{"formula": "orthorhombic Ga6SbBi5", "sg": "#25", "case": "V_Ga[0] (site 2 of 4), 24 atoms per supercell, pure elements as reference", "xc": "DFT (LDA)", "remark": "doubtful: it includes the strain energy of another functional's geometry", "defect formation enthalpy ΔH_f [eV]": 1.44}
{"formula": "trigonal In2GaN3", "sg": "#156", "case": "H_i[0], 36 atoms per supercell, pure elements as reference", "xc": "AM05", "remark": "doubtful: it includes the strain energy of another functional's geometry", "defect formation enthalpy ΔH_f [eV]": 1.18}
{"formula": "Mo3S4SeTe", "sg": "Cm", "case": "neutral Se-on-S antisite (site 2 of 4), 27-atom cell, from the pure elements", "xc": "PET-OMat-S+D3(BJ) (machine-learned potential)", "defect formation enthalpy ΔH_f [eV]": 0.49}
{"formula": "BiSeI", "sg": "Pnma", "case": "neutral I vacancy, 24-atom cell, from the pure elements", "xc": "PBE+D3(BJ)", "defect formation enthalpy ΔH_f [eV]": 2.42}